First-principles data

stepped Rh(100) surface with a single Mg adatom at a close-packed step
functional: transition-state theory on r2SCAN+rVV10 with PBEsol's prefactor
remark: this method missed its lab check on barriers; the program warned about an electronic state; the slab's magnetism may be an artefact
k_terrace per path for hopping (T = 25 °C): 3100 s⁻¹
k_terrace per path for hopping (T = 100 °C): 220000 s⁻¹
k_terrace per path for hopping (T = 250 °C): 2.8e+07 s⁻¹
k_terrace per path for hopping (T = 400 °C): 4e+08 s⁻¹

amorphous phase of In-Ga-Zn-O with 3:1:1 cation stoichiometry, O atom (neighbours Ga at 1.96 Å (which has 3 O), In at 2.15 Å (4 O), In at 2.23 Å (5 O), In at 2.35 Å (6 O); 2.56 Å from the defect) at an O vacancy with one H 2.4 Å away (charge 0; as H on metal; the missing O was bonded to 3 In and 1 Ga; the metals nearest to the vacant site are Ga at 1.6 Å, In at 2.3 Å, In at 2.5 Å, In at 3.6 Å and Ga at 3.8 Å)
functional: LAK on r2SCAN geometries
remark: a learned potential made the glass; it may ionize in a larger cell; this form is never the stable one in HSE06
s-channel spin population in the atom's projector augmented-wave sphere: 0.013 electrons
l = 1 projected spin population in the atom's PAW augmentation sphere: 0.064 electrons

fluorine-passivated β-Ga₂O₃(010) with 11.6 fluorine atoms per nm², ligand transfer F* + SiF3Cl → Cl* + SiF4, which hands Cl to a top Ga atom (originally bonded to 3 F and 2 O), surface area of 1.37 nm² per cell
functional: r2SCAN+rVV10
remark: the ligand ends on another atom; the surface is metastable, as it has a lower form
Cl-Ga separation in the product between the intended bonding partners: 3.59 Å

H-terminated Si(001)-(2×1) with rebonded SB steps, reaction H* + H* → H2(g) (recombinative desorption) at the two atoms of the upper terrace's last dimer (Si-H and Ge-H), A = 4.73 nm² per surface cell
functional: transition-state theory on RPBE//r2SCAN+rVV10
remark: r2SCAN+rVV10 missed its lab check on barriers
decadic logarithm of the kinetic constant for passing over the barrier, k in s⁻¹, at 400 °C: -1.1
decadic logarithm of the kinetic constant for passing over the barrier, k in s⁻¹, at 600 °C: 2.3
decadic logarithm of the kinetic constant for passing over the barrier, k in s⁻¹, at 800 °C: 4.4
decadic logarithm of the kinetic constant for passing over the barrier, k in s⁻¹, at 1000 °C: 5.9

CO2 adsorbed on bare wurtzite ZnO(10-10), coverage 0.75 per nm², intact
functional: HSE06-D3//r2SCAN+rVV10
adsorbate binding energy Eb (more negative = stronger binding): -1.30 eV

(Ga, Ta) co-doped SrZrO₃ perovskite (1 Ga and 1 Ta on Zr sites per 8 f.u.), lowest-energy config. found, stress = 0, SG P1̄, pseudocubic a ≤ b ≤ c
functional: LDA
remark: not checked against measurements
a-axis lattice constant: 4.014 Å
b-axis lattice constant: 4.019 Å
c-axis lattice constant: 4.025 Å
Vf.u.: 64.92 Å^3
average bond angle at the anions bridging octahedra: 156.9 degrees
maximum deviation of the cell angles from 90°: 0.3 degrees

amorphous InGaZnO₄ surface model (OH coverage = 6.9 nm⁻²), band of the torsion of CH3 bonded to C (mixed with the skeletal bend at N bonded to two C and Si; one mode per cell) at the reacting site before the step O-SiH2(NEt2)* + H2O → O-SiH2(OH)* + HNEt2 (earlier: SiH2(NEt2)2 binds at O-H and loses NEt2 as HNEt2), in-plane cell area of 1.2 nm²
functional: PBEsol
remark: such values missed their lab check in r2SCAN+rVV10; one small patch, and a learned potential made the glass
harmonic wavenumber: 312 cm-1

luzonite-type Ga₃AlAs₄, P_As defect, ordered compound, μi set to the pure elements
functional: rev-vdW-DF2 with HSE06 band edges
remark: not checked against measurements
formation energy (EF = Eg/2): -0.17 eV
q minimizing the formation energy E_f(q) at EF = Eg/2 above the VBM: 0.00 e

Zn-substituted SiGe (F-43m, 1.56% Zn occupancy on the Si site, 3.7×10²⁰ cm⁻³), ordered alloy, periodic dopants in charge state q = 0, undoped lattice parameters from r2SCAN, w/o SOC
functional: TASK on r2SCAN geometries
remark: not checked against measurements
VBM shift upon doping, with host-core alignment: 0.202 eV
band-unfolding weight of the VBM state: 78 %
projection of the VBM state onto Zn: 5.5 %
ΔEC on doping (host-core aligned): 0.045 eV
spectral weight retained by the conduction band edge: 98 %
Zn-projected weight of the conduction-band edge: 0.3 %

the reactant complex of the gas-phase protolysis In(CH3)Cl2 + HCl → InCl3 + CH4, singlet
functional: PW6B95-D3(BJ)//ωB97X-D3(BJ)
remark: not checked against measurements
enthalpy relative to the separated reactants at 298 K: -25.5 kJ/mol

AlHF2 adsorbed on Al-terminated NiAl(100)
functional: detailed balance with unit sticking on RPBE//rev-vdW-DF2
remark: the same calculation in rev-vdW-DF2 missed its lab check on binding energies
log10 k_des(200 °C) in s⁻¹: -2.2
log10 k_des(300 °C) in s⁻¹: 1.2
log10 k_des(400 °C) in s⁻¹: 3.5

(110) twin boundary in monoclinic HfO₂ with Zr substituted on a Hf site, Hf site at 1.8 Å from the boundary plane, net charge 0, 1 solute/1.15 nm²
functional: r²SCAN
remark: not checked against measurements
impurity segregation energy with respect to a substitutional lattice site in bulk HfO₂ (negative if bound): -0.02 eV

amorphous Ga-Zn-O with Ga:Zn = 1:2, O atom (bonded to 1 Ga and 2 Zn at 1.84 to 1.94 Å) (the higher in coupling of 2 such), defect-free, melt-quenched sample 5
functional: HSE06 on r2SCAN geometries
remark: such values missed their lab check; a learned potential made the glass
¹⁷O QCC (C_Q): 5.49 MHz

layered hexagonal (held flat) ZnO with Ca on 25% of the cation sites, clamped to the wurtzite phase's (0001) plane at 0% biaxial strain, one quasi-random Zn36Ca12O48 cell
functional: LDA
remark: the same calculation in HSE06 missed its lab check
calculated energy band gap (counting any defect levels): 1.8 eV

SiO2 on Si0.75Ge0.25(001) strained to Si, Ge atom (bonded to 4 Si at 2.41 to 2.70 Å; 2.1 Å from the defect's centre; 6.6 Å into the Si0.75Ge0.25 from the interface) at a Ge vacancy (charge -2; 7.7 Å into the Si0.75Ge0.25 from the interface) in a stack
functional: r2SCAN ΔSCF on HSE06 geometries
remark: atoms' shifts narrowly missed their lab check; one small model of the interface; the alloy is an ordered stand-in
Ge 2p core-level shift (CLS) from the mean binding energy inside the Si₀.₇₅Ge₀.₂₅ in the absence of the defect: -1.01 eV

gaseous Hf(NMe2)2(OEt), name: bis(dimethylamido)(ethoxo)hafnium
functional: binary-encounter-Bethe (BEB) theory on G0W0 levels//ωB97X-D3(BJ)
remark: not checked against measurements
⟨σ_ion v⟩ for Maxwellian electrons at kT_e = 2 eV: 2.5e-15 m³/s
⟨σ_ion v⟩ for Maxwellian electrons at kT_e = 3 eV: 1.2e-14 m³/s
⟨σ_ion v⟩ for Maxwellian electrons at kT_e = 5 eV: 5.5e-14 m³/s
⟨σ_ion v⟩ for Maxwellian electrons at kT_e = 10 eV: 2.4e-13 m³/s